Simulation summary

| compound | space group | method | remark | energy of mixing from BaLu2O4 and PbLu2O4 in the Cmcm structure [meV/atom] |
|---|---|---|---|---|
| orthorhombic Lu₄PbBaO₈ | #38 | r²SCAN | doubtful: the cell and its end members may not have kept one structure | 0.308 |